- K3Sr2UO6 (C2/m, no. 12): HSE06 calculated band gap 3.96 eV
- Sr2MnAsO6 (I4/m): r2SCAN+U volume 11.5 Å³ per atom
- Sc4IrGa3 (P4/mmm): r2SCAN unscreened plasma energy of free electrons 3.46 eV, least unscreened plasma energy over polarisations 2.77 eV, lowest plasmon 14.42 eV, plasmonic quality −ε1/ε2 at 633 nm 0.01, sunlight absorbed by an opaque piece 43 %, daylight through a 10 nm film 20 %
- MgVBO4 (Cmcm, no. 63): r2SCAN+U mean Bader basin volume (Mg) 4.9 Å³, mean Bader basin volume (V) 7.9 Å³, mean Bader basin volume (B) 1.2 Å³, mean Bader basin volume (O) 12.2 Å³